Task: estimate the r2SCAN result for Ag₂IrF₆ [P4₂/mnm, no. 136].
Answer: average iridium spin moment with its induced spin polarisation included 1 μ_B

Task: estimate the r2SCAN+U+rVV10 result for dipotassium hexachlorotungstate (K₂WCl₆) [C2/m, no. 12].
Answer: average tungsten spin moment with its induced spin polarisation included 2 μ_B

Task: estimate the r2SCAN+U result for Li₂Mg₃MnO₆ [C2/m, no. 12].
Answer: average manganese spin moment with its induced spin polarisation included 3 μ_B

Task: estimate the r2SCAN+U result for K2MoF5 [C2/c].
Answer: average molybdenum spin moment with its induced spin polarisation included 3 μ_B

Q: What does r2SCAN+rVV10 give for RbGdBeSe₃ [Cmcm, no. 63]?
A: The average gadolinium spin moment with its induced spin polarisation included is 7 μ_B.

Task: estimate the r2SCAN+rVV10 result for RbGdMgSe₃ [Cmcm, no. 63].
Answer: average gadolinium spin moment with its induced spin polarisation included 7 μ_B

Task: estimate the r2SCAN+U result for Li2CoO3 [C2/m].
Answer: average cobalt spin moment with its induced spin polarisation included 1 μ_B

Task: estimate the r2SCAN result for CaCrC [P4/nmm, no. 129] (remark: With all its spins parallel, the crystal lies 48 meV per spin above this order in r2SCAN+rVV10, which is far less than in the model. So its spins don't follow the model, and none of these values can be relied on).
Answer: average chromium spin moment with its induced spin polarisation included 1 μ_B

Q: What does r2SCAN give for V₃AsTe₃ [P6₃/m, no. 176]?
A: The average vanadium spin moment with its induced spin polarisation included is 1.69 μ_B.

Task: estimate the r2SCAN result for Tl₆RuO₆ [R3̄, no. 148].
Answer: average ruthenium spin moment with its induced spin polarisation included 1.98 μ_B

Task: estimate the r2SCAN result for TiPt₃Zn₂ [P4/mmm, no. 123].
Answer: average titanium spin moment with its induced spin polarisation included 0.79 μ_B

Task: estimate the r2SCAN+U result for LaCoAsO₆ [C2, no. 5].
Answer: average cobalt spin moment with its induced spin polarisation included 1 μ_B

Task: estimate the r2SCAN+U result for Na₂InVF₈ [Cmmm, no. 65].
Answer: average vanadium spin moment with its induced spin polarisation included 2 μ_B

Task: estimate the r2SCAN+U result for YFeSbO6 [P312].
Answer: average iron spin moment with its induced spin polarisation included 4 μ_B

Q: What does r2SCAN give for CaMg14NiO16 [Pmmm]?
A: The average nickel spin moment with its induced spin polarisation included is 1.93 μ_B.

Task: estimate the r2SCAN result for CaCrH₅ [Pnma, no. 62].
Answer: average chromium spin moment with its induced spin polarisation included 2.9 μ_B

Q: What does r2SCAN+U give for CrRuF₆ [R3̄, no. 148]?
A: The average chromium spin moment with its induced spin polarisation included is 3 μ_B and the average ruthenium spin moment with its induced spin polarisation included is 1 μ_B.

Q: What does r2SCAN+U give for MnAsO4 [Pnma] (remark: Some of its fitted couplings may be false, so none of these values can be relied on)?
A: The average manganese spin moment with its induced spin polarisation included is 4 μ_B.

Task: estimate the r2SCAN+U result for FeAl2SnO6 [P1].
Answer: average iron spin moment with its induced spin polarisation included 4 μ_B

Q: What does r2SCAN+U give for MnW₃(PO₄)₆ [R3, no. 146] (remark: Some of its fitted couplings may be false, so none of these values can be relied on)?
A: The average manganese spin moment with its induced spin polarisation included is 5 μ_B.

Q: What does r2SCAN give for Gd₃ReO₇ [Cmcm, no. 63]?
A: The average rhenium spin moment with its induced spin polarisation included is 2 μ_B.

Task: estimate the r2SCAN result for FeNi₄Al₅ [P4/mmm, no. 123] (remark: With all its spins parallel, the crystal lies 18 meV per spin above this order in r2SCAN, which is far less than in the model. So its spins don't follow the model, and none of these values can be relied on).
Answer: average iron spin moment with its induced spin polarisation included 2.19 μ_B

Task: estimate the r2SCAN+U+rVV10 result for K₂WOCl₅ [I4mm, no. 107].
Answer: average tungsten spin moment with its induced spin polarisation included 1 μ_B

Task: estimate the r2SCAN+U result for Ba3NiTa2O9 [P-3m1].
Answer: average nickel spin moment with its induced spin polarisation included 2 μ_B